Calculated properties

At the transition-state theory on HSE06-D3(BJ)//r²SCAN+rVV10 level, the etch step (*N)2SiF2 + COF2(g) → (*N)SiF3 + *N(COF) (COF2 breaking the Si-N back bond; once the site has reacted with 1 HF) on amorphous Si3N4 surface bearing 4.3 fluorine atoms and 4.3 NH groups per square nanometer (Si site with initial bond lengths Si-F 1.58, 1.58 Å and Si-N 1.72, 1.74 Å, breaking the 1.72 Å bond, 1.16 nm² cell) (remark: r2SCAN+rVV10 missed its lab check on barriers; its edge-sharing tetrahedra may be unusually reactive; one patch of a glass that a learned potential made; one site of one small amorphous model; the surface is metastable, as it has a lower form) shows a log10 of the rate of crossing the barrier in s⁻¹ (from the gas at 1 Torr, per free site, 25 °C) of -12.9, a log10 of the rate of crossing the barrier in s⁻¹ (from the gas at 1 Torr, per free site, 250 °C) of -7.4, a log10 of the rate of crossing the barrier in s⁻¹ (from the gas at 1 Torr, per free site, 600 °C) of -4.3, a log10 of the rate constant of crossing the barrier in s⁻¹ (from the adsorbed state, 25 °C) of -8.0, a log10 of the rate constant of crossing the barrier in s⁻¹ (from the adsorbed state, 250 °C) of -0.1 and a log10 of the rate constant of crossing the barrier in s⁻¹ (from the adsorbed state, 600 °C) of 4.1.